CH$_{3}$CH(CH$_{3}$)OH* dissociation to CH$_{3}$C(CH$_{3}$)OH* + H* on F/Rh(111) with 9.9 F atoms/nm², lateral cell area: 1.01 nm² | RPBE//rev-vdW-DF2 (remark: the barrier may be too high, as the path starts above the reactants' lowest state; any barrier to entering the layer is left out; only an estimate, as no saddle converged) | transition-state energy referenced to the vapour-phase reactant: 1.24 eV
the reaction Ru(CH2CHCHCH2)(PhEt)* → Ru(PhEt)* + CH2CHCHCH2* on Ru(10-15) precovered with 1.2 PhEt per nm², 1.69 nm² cell, PhEt: ethylbenzene | rev-vdW-DF2 (remark: this method missed its lab check on clean surfaces' barriers; the barrier may be too high, as the path starts above the reactants' lowest state; the saddle has no imaginary mode on a rigid slab) | transition-state energy referenced to the vapour-phase reactant: -4.21 eV
reaction TaI$_{5}$* → TaI$_{4}$* + I* on Al-terminated Al$_{3}$Ta(110) precovered with 5.0 C$_{2}$H$_{5}$ per nm², lateral cell area: 1.4 nm² | optB88-vdW//rev-vdW-DF2 (remark: the same calculation in rev-vdW-DF2 missed its lab check on clean surfaces' barriers; the layer rearranges into a higher form than its reference, and a lower one may exist; any barrier to entering the layer is left out) | transition-state energy referenced to the vapour-phase reactant: -0.49 eV
reaction Ir(EtCp)(chd)* → Ir(chd)* + (EtCp)* on Ir(211) precovered with 7.7 O per nm², 1.82 nm² cell, chd: 1,3-cyclohexadiene | RPBE//rev-vdW-DF2 (remark: the barrier may be too high, as the path starts above the reactants' lowest state) | transition-state energy referenced to the vapour-phase reactant: 2.50 eV | change in apparent activation energy relative to the clean surface, both measured from the gas phase: 4.32 eV
the reaction CH3OH* → CH3* + OH* on Mo(321) precovered with 7.2 Cl per nm², 1.11 nm² cell | RPBE//rev-vdW-DF2 (remark: any barrier to entering the layer is left out) | transition-state energy referenced to the vapour-phase reactant: 0.80 eV
reaction Si$_{2}$H$_{6}$* → SiH$_{3}$SiH$_{2}$* + H* on Si-terminated NiSi$_{2}$(111) precovered with 1.7 PF$_{3}$ per nm², lateral cell area: 1.15 nm² | RPBE//rev-vdW-DF2 | transition-state energy referenced to the vapour-phase reactant: 0.89 eV | change in apparent activation energy relative to the clean surface, both measured from the gas phase: 0.01 eV
the reaction RuCl2(CO)3* → RuCl(CO)3* + Cl* on Al-terminated RuAl(100) precovered with 13.0 H per nm², 1.07 nm² cell | rev-vdW-DF2 (remark: this method missed its lab check on clean surfaces' barriers; the layer rearranges into a higher form than its reference, and a lower one may exist; any barrier to entering the layer is left out) | transition-state energy referenced to the vapour-phase reactant: -4.53 eV
reaction Co(tmeda)Cl2* → Co(CH3N(CH3)CH2CHN(CH3)CH3)Cl2* + H* on Si-terminated CoSi2(111) precovered with 6.1 Co per nm², 1.49 nm² cell, tmeda: tetramethylethylenediamine | rev-vdW-DF2 (remark: this method missed its lab check on clean surfaces' barriers; the barrier may be too high, as the path starts above the reactants' lowest state) | transition-state energy referenced to the vapour-phase reactant: -1.34 eV